* hexagonal La2O3, germanium-yttrium pair (Ge_La–Y_La), Q = 0, S = 1/2, point group ~Cs: DD-PBE0 on HSE06 geometries (remark: this charge is never the stable one) net spin on all the Ge atoms 0.43 electrons, net spin on all the La atoms 0.05 electrons, net spin on all the O atoms 0.51 electrons, net spin on all the Y atoms 0.00 electrons